gas-phase electron-impact dissociative ionization e + MoO2Br → MoOBr⁺ + O + 2e by CCSD(T)//ωB97X-D3(BJ) (remark: not checked against measurements; some of this molecule's thresholds have a large triples correction) → thermochemical threshold energy at 0 K 14.56 eV
hydrogen-containing amorphous carbon (36 at.% H, cell formula C96H54), one CO2 molecule, at the TS, bottleneck of one cell, d(center–nearest atom) = 1.79 Å in the unperturbed host, guest–host d_min = 1.90 Å for O···H by r²SCAN+rVV10 (remark: the glass is a bond-switching model; for the intact gas, which may also react with the glass) → harmonic wavenumber of the guest with the glass held still (7th highest mode) 180 cm-1, harmonic wavenumber of the guest with the glass held still (8th highest mode) 140 cm-1
gas-phase addition reaction of OsO4 with BH3 giving OsH(O)3(BH2O) by r²SCAN-D4 on a saddle from the learned potential OrbMol-v2 (remark: not checked against measurements; DFT didn't confirm this saddle) → transition-state electronic energy relative to the separated reactants (singlet path, step 1 of 2) -10.8 kJ/mol
Ge, Cr_Ge, charge state -1, 3 unpaired electrons, free-carrier scattering neglected by HSE06 (partly with r²SCAN force constants) + T-matrix and Boltzmann transport (remark: the same calculation in r2SCAN missed its lab check on dopants that give free carriers; leaves out scattering by the defect's spin or reorientation; from a small supercell, whose images affect the defect strongly) → threshold defect concentration (lowering the lattice thermal conductivity at 300 K by 10%) 6e+17 cm⁻³, threshold defect concentration (lowering the lattice thermal conductivity at 300 K by 50%) 2.6e+19 cm⁻³
amorphous Al2O3 surface bearing 7.2 OH groups per nm², pivalic acid adsorbed, supercell area of 1.11 nm² by transition-state theory on rev-vdW-DF2//r²SCAN+rVV10 (remark: not checked against measurements; includes a surface proton's move; one patch of a glass that a learned potential made; the slab has a lower form) → Arrhenius activation energy of molecular desorption (250 °C) 1.37 eV, log10 of the rate constant of molecular desorption in s⁻¹ (150 °C) 2.2, log10 of the rate constant of molecular desorption in s⁻¹ (250 °C) 5.4, log10 of the rate constant of molecular desorption in s⁻¹ (350 °C) 7.5, log10 of the rate constant of molecular desorption in s⁻¹ (450 °C) 9.0
amorphous SiO2 slab bearing 4.1 OH per square nanometer of surface, band of the O-H stretch of weakly hydrogen-bonded OH bonded to Si (the higher in wavenumber of 2 such; one mode per cell) at the reacting site before the step O-H* + O-MoCl4* → (O)2MoCl3* + HCl (earlier: MoCl5 binds at O-H and loses Cl as HCl), simulation cell of 1.5 nm² by PBEsol (remark: not checked against measurements; one small patch, and a learned potential made the glass) → infrared intensity (per cell, field normal to the surface) 100 km/mol
4H-SiC, Mo_Si, 2a site, CN = 4 (C), d_avg = 1.88 Å by HSE06 (remark: a charge may not be stable) → lowest stable charge -1 e
Si(OCH3)3(CH2CH2CH3)···Si(O)(OSiH3)3 reactant complex on the gas-phase pathway to Si(OCH3)3(CH2CHCH3) + Si(OH)(OSiH3)3, doublet; second reactant: a molecular model of a non-bridging oxygen, which is an Si-O radical; surface modeled: silica by ωB97X-D3(BJ) → C-H distance (bond that the reaction breaks) 1.10 Å, C-H Mayer bond order (bond that the reaction breaks) 0.95, O-H distance (bond that the reaction forms) 2.61 Å, O-H Mayer bond order (bond that the reaction forms) 0.00